{"formula": "cubic Ag1 F6 Fr2 Pb1", "sg": "Fm-3m", "xc": "DFT (r2SCAN)", "shortest Ag–F bond length [Å]": 2.32, "shortest Pb–F bond length [Å]": 2.32, "shortest Fr–F bond length [Å]": 3.28}
{"formula": "tetragonal Co2 Mn1 Ti3", "sg": "P4/mmm", "xc": "DFT (r2SCAN)", "shortest Ti–Mn bond length [Å]": 2.54, "shortest Ti–Co bond length [Å]": 2.56}
{"formula": "monoclinic Ag1 Br6 Hg2 Rb1", "sg": "C2/c", "xc": "r2SCAN+rVV10", "shortest Ag–Br bond length [Å]": 2.59, "shortest Hg–Br bond length [Å]": 2.61, "shortest Rb–Br bond length [Å]": 3.27}
{"formula": "triclinic Co1 O8 S2", "sg": "P1", "xc": "r2SCAN+U", "shortest S–O bond length [Å]": 1.42, "shortest Co–O bond length [Å]": 1.86}